Calculated properties

pristine Ru(0001), surface Ru atom (bonded to 9 Ru, and to C of the adsorbate; 0.1 Å above the adsorbate-free surface's top heavy atom) beside reacted Mo(C6H6)2 (split into C12H10Mo (on Ru) and 2 × H (on Ru)), adsorbate coverage of 0.99 per nm²; r²SCAN+rVV10 (remark: other products may be lower); d_min(Ru–Ru): 2.59 Å; longest Ru–Ru bond length: 2.80 Å; r(Ru_surf–C_ads): 2.50 Å